{"formula": "film of Pb (111) on MnP-type IrSi (010)", "xc": "r2SCAN+rVV10", "interface separation energy [J/m²]": 1.80, "work of adhesion (capped at twice the metal surface energy) [J/m²]": 0.93, "contact angle θ [deg]": 0, "equilibrium interfacial distance d0 [Å]": 2.30}